Computed values

Within r2SCAN+rVV10, the band of the symmetric Ge-H stretch of GeH3 bonded to Si (one mode per cell) at the reacting site after the step Ge2H6(g) → GeH3* + GeH3* (at neighbouring atoms of two dimers in one row (bare Si and bare Ge)) on otherwise H-terminated Si(001)-2×1 (slab model with a cell area of 2.4 nm²) (remark: the product may have lower forms) is found to have a harmonic frequency ω of 2124 cm-1, an anharmonicity-corrected wavenumber (Morse model) of 2046 cm-1 and a harmonic frequency ω of the deuterated analog (D for H) of 1506 cm-1.